Simulation summary

heavily C-doped InN (P6₃mc) at a doping level of 4.5×10²⁰ cm⁻³ (1.39% of In replaced) (periodic neutral dopants, r2SCAN lattice of the undoped material, dopant site symmetry m, SOC not included) was studied in TASK on r2SCAN geometries (remark: not checked against measurements), where its height of the Fermi level above the conduction band bottom in the undoped crystal with the same free-electron density and a uniform neutralising background equals 1.181 eV.

Within HSE06 on r2SCAN geometries, chlorine-doped rutile GeO₂ (P42/mnm), 3.12% O-site substitution, 2.2×10²¹ cm⁻³ (non-SOC calculation, ordered array of neutral impurities, host at its undoped r2SCAN lattice constants) (remark: not checked against measurements) is found to have an EF − EC of 1.563 eV.